DFT results

rock-salt HfN (space group Fm3̄m), Pt replacing Hf (Pt_Hf), on 1 of 16 sublattice sites
functional: HSE
remark: doubtful
substitution energy: 4.74 eV

BaPtGa₂ (space group R3̄m), Y replacing Ba (Y_Ba), on 1 of 8 sublattice sites
functional: r²SCAN
substitution energy: 0.21 eV

purple plague (AuAl2) (space group Fm-3m), Ge substituting for Au, 1 in 8
functional: MACE-MPA-0 (machine-learned potential)
substitution energy: 1.37 eV

CuAl₅ (space group P3̄m1), Au replacing Cu (Au_Cu), on 1 of 4 sublattice sites
functional: r²SCAN
substitution energy: -0.40 eV

Zr5InPb3 (space group P63/mcm), Cd substituting for In, 1 in 4
functional: r2SCAN+SOC
remark: doubtful: it includes the strain energy of another functional's geometry
substitution energy: 0.46 eV

ε-FeSi, Li replacing Si (Li_Si), on 1 of 16 sublattice sites
functional: optB88-vdW
remark: doubtful: it includes the strain energy of another functional's geometry
substitution energy: 1.21 eV

InGaAl₂P₄ (space group I4̄2m), Sn replacing Al (Sn_Al), on 1 of 16 sublattice sites
functional: r2SCAN+D3(BJ)-ATM
remark: doubtful
substitution energy: 2.44 eV

V2PdCu (space group P4/mmm), Zn substituting for Cu, 1 in 8
functional: r²SCAN
substitution energy: -0.27 eV

CsCrP₂S₇ (space group C2), As replacing S (As_S) (site 1 of 4), on 1 of 28 sublattice sites
functional: GGA-PBEsol
substitution energy: 1.53 eV

Hf₂SnSSe₅ (space group Cm), P replacing Se (P_Se) (site 3 of 3), on 1 of 30 sublattice sites
functional: PET-OMAD-S+D3(BJ) (machine-learned potential)
substitution energy: 1.89 eV

Pt₄Cu₃ (space group R3), Au replacing Pt (Au_Pt) (site 1 of 2), on 1 of 16 sublattice sites
functional: r²SCAN
substitution energy: 0.34 eV

chalcopyrite ZnSiAs₂ (space group I4̄2d), Au replacing Zn (Au_Zn), on 1 of 16 sublattice sites
functional: HSE
substitution energy: 1.68 eV

cubic TiAl₃, Nb replacing Al (Nb_Al), on 1 of 24 sublattice sites
functional: r²SCAN
substitution energy: -0.06 eV

HgZn₅S₆ (space group P3m1), Bi replacing S (Bi_S) (site 5 of 6), on 1 of 24 sublattice sites
functional: MACE-MPA-0 (machine-learned potential)
substitution energy: 2.91 eV

SnTi3 (space group Pm-3m, cubic), K-on-Ti substitution, 1/24 substitution
functional: GGA-PBEsol
substitution energy: 3.54 eV

InTe (space group Fm3̄m), Ge replacing In (Ge_In), on 1 of 16 sublattice sites
functional: GGA-PBEsol
substitution energy: 0.49 eV

La₄PtSeS₂ (space group P2/m), P replacing Se (P_Se), on 1 of 4 sublattice sites
functional: r²SCAN
substitution energy: 0.86 eV

alpha-PbO2-type GeO₂, Se replacing O (Se_O), on 1 of 16 sublattice sites
functional: optPBE-vdW
substitution energy: 6.39 eV

Zr₆CuGa₂ (space group P31m), Sn replacing Ga (Sn_Ga), on 1 of 12 sublattice sites
functional: GGA-PBEsol
substitution energy: -0.18 eV

InP, Lu replacing In (Lu_In), on 1 of 16 sublattice sites
functional: PET-OMat-S (machine-learned potential)
substitution energy: -1.46 eV

CaCo₂SiGe (space group I4mm), As replacing Si (As_Si), on 1 of 5 sublattice sites
functional: r2SCAN+rVV10
substitution energy: -0.18 eV

D022 NbAl₃, Zn replacing Nb (Zn_Nb), on 1 of 9 sublattice sites
functional: HSE
substitution energy: 3.41 eV

CsCl-type PdAl, Ni replacing Pd (Ni_Pd), on 1 of 16 sublattice sites
functional: r2SCAN+rVV10
substitution energy: 0.63 eV

TiAl2 (space group I41/amd), Ge substituting for Al (next to 6 Al and 6 Ti), 1 in 16
functional: mBEEF
remark: doubtful: it includes the strain energy of another functional's geometry
substitution energy: 0.13 eV

La₂Rh₃Ge (space group R3̄m), In replacing Ge (In_Ge), on 1 of 4 sublattice sites
functional: N12
remark: doubtful: it includes the strain energy of another functional's geometry
substitution energy: 1.08 eV

ordered CdS₀.₆Te₀.₄ (space group Cm), P replacing S (P_S) (site 3 of 3), on 1 of 9 sublattice sites
functional: r²SCAN
substitution energy: 2.30 eV

In₄PAs₂Sb (space group I4̄2m), Sn replacing In (Sn_In), on 1 of 16 sublattice sites
functional: HSE
remark: doubtful: it includes the strain energy of another functional's geometry
substitution energy: 1.20 eV

Ga₅AlAsSb₅ (space group Pm), Sn replacing Ga (Sn_Ga) (site 5 of 5), on 1 of 20 sublattice sites
functional: SCAN+rVV10
remark: doubtful: it includes the strain energy of another functional's geometry
substitution energy: 0.62 eV

CsCl-type OsSi, Cu replacing Os (Cu_Os), on 1 of 16 sublattice sites
functional: rMS-RPBEl
substitution energy: 1.95 eV

InGaAlSb₃ (space group P2), Tl replacing In (Tl_In), on 1 of 4 sublattice sites
functional: DFT-LDA
remark: doubtful: it includes the strain energy of another functional's geometry
substitution energy: 0.54 eV

CaMgGe (space group P4/nmm), As substituting for Ge, 1 in 8
functional: r²SCAN
substitution energy: -0.59 eV

Hf₃V₂Se₉Te (space group P3m1), Ga replacing vanadium (Ga_V) (next to 6 Se), on 1 of 6 sublattice sites
functional: r²SCAN
remark: doubtful: it includes the strain energy of another functional's geometry
substitution energy: 1.32 eV